First-principles data

- YScCu₂ (P4/mmm): DFT (r2SCAN) ab-plane ρ × λ 10.41 10⁻¹⁶ Ω m², product of resistivity and electron mean free path along the c direction 14.44 10⁻¹⁶ Ω m²
- AuMgCu₂ (P4/mmm): HISS cell volume per atom 14.8 A^3/atom
- BeZnS₂ (Cm): DFT (r2SCAN) cell volume per atom 16.8 A^3/atom
- Sr₃Ca₃GeO₈ (C2/m): rigid-ion Morse (force field) B_0 91 GPa
- L21 TaFe₂Al: DFT (LDA) cell volume per atom 12.2 A^3/atom
- Na₂SrMgBi₂ (P4̄m2): hybrid DFT (HSE06) (remark: without LO-TO splitting) highest-frequency Γ mode without LO–TO splitting 185 1/cm
- PdNi2Al (P4/mmm): HISS (remark: doubtful: the cell isn't fully relaxed) cell volume per atom 12.5 A^3/atom
- CdZn2HgSeTe3 (Cm): r2SCAN+D3(BJ) cell volume per atom 29.7 A^3/atom
- CsMgZnBO3Br2 (R3): PBE0 calculated electronic band gap 6.24 eV
- CsK2Rb2F5 (C2/m), -1% uniaxial strain along [001]: DFT-PBEsol wavenumber of the lowest-lying optical phonon at the Brillouin zone centre (negative if imaginary) 48.15 1/cm, relative permittivity ε_r (electronic contribution, averaged over directions) 2.178, static refractive index n(0) averaged over directions 1.476
- Au2AgAl (Immm): BEEF-vdW (remark: doubtful: it relaxed to a cell whose proportions differ from the given one's by over 8%) cell volume per atom 17.8 A^3/atom
- CoAg₃C₆P₆ (P3̄1m): hybrid DFT (HSE06) calculated E_g (direct) 2.539 eV
- bcc vanadium metal, -1.5% axial strain in the [111] direction: DFT-PBEsol phonon-limited basal-plane resistivity at 300 K 24.95 μΩ-cm, ρ_ph(300 K) along c 24.89 μΩ-cm, electron-phonon mass enhancement parameter λ 1.724, electron mean free path at 300 K 1.555 nm [lab value: unstrained V (Im-3m): resistivity 20 μΩ cm (293 K), electron–phonon coupling constant 0.6 (empirical, from tunnelling, Tc and specific heat)]
- AgMgSn (I4mm), at the lattice parameters of AgInSn: PBEsol+SOC calculated electronic band gap 0.00 eV
- TiAsPS₆ (R3): r2SCAN+D3(BJ)-ATM cell volume per atom 22.9 A^3/atom
- ordered Mg₀.₄Hg₀.₄Zn₀.₂S (R3m), (112̄0) plane strained biaxially by -1.5%: r2SCAN+rVV10 elastic strain energy 2.996 meV atom⁻¹, ⟨σ_∥⟩ (tension positive) -1.369 GPa
- Sr₆Ag₃AlSn₂ (C2), -1% axial strain in the [001] direction: MS1 near-Fermi-level density of states (DOS, window half-width ≈ 0.4 eV) 0.660 states/eV per atom
- La₂InCu (Fm3̄m): DFT (r2SCAN) formation energy -0.32 eV/atom
- GaB₃N₃As (P3m1): DFT-PBEsol cell volume per atom 9.1 A^3/atom
- L12 Pt₃Sn (Pm3̄m), (001) plane strained biaxially by +1%: hybrid DFT (HSE06) wavenumber of the lowest-lying optical phonon at the Brillouin zone centre (negative if imaginary) 87.08 1/cm
- La₂LuScO₆ (P2₁/c): DFT (r2SCAN) static relative permittivity 30.0
- CuIr₂Sn₂ (C2/m): hybrid DFT (HSE06) near-Fermi-level density of states (DOS, window half-width ≈ 0.4 eV) 0.406 states/eV per atom
- hafnium mononitride (P6₃/mmc): DFT (r2SCAN) formation energy -1.97 eV/atom [lab value: HfN (Fm-3m): formation enthalpy -369.2 kJ/mol (298.15 K)]
- AgGa₄AlTe₈ (P4̄2m): HISS+SOC electron band mass 0.21 mₑ
- LuNi4Ga (F-43m): hybrid DFT (HSE06) (remark: without LO-TO splitting) highest-frequency Γ mode without LO–TO splitting 349 1/cm
- TiIr (P4/mmm): optB88-vdW ab-plane ρ × λ 6.967 10⁻¹⁶ Ω m², product of resistivity and electron mean free path along the c direction 5.232 10⁻¹⁶ Ω m²
- CdMgZn2Te4 (I-4): r2SCAN+D3(BJ) directionally averaged hole effective mass (harmonic mean) 0.280 mₑ
- Ba2CuO3 (Immm), +1% uniaxial strain along [001]: MN15-L near-Fermi-level density of states (DOS, window half-width ≈ 0.2 eV) 0.111 states/eV per atom
- In₂GaAl₃Sb₆ (P31m): DFT (r2SCAN) (remark: without LO-TO splitting) highest-frequency Γ mode without LO–TO splitting 310 1/cm
- BeZnPbSiAs₄ (I4̄): DFT-PBEsol near-Fermi-level density of states (DOS, window half-width ≈ 0.2 eV) 0.041 states/eV per atom
- ordered Ta₀.₅Nb₀.₅Ga (Pm): rMS-RPBEl cell volume per atom 16.3 A^3/atom
- TaNb5 (Cmmm), on the lattice of TaMo5: DFT (r2SCAN) (remark: without LO-TO splitting) highest-frequency Γ mode without LO–TO splitting 241 1/cm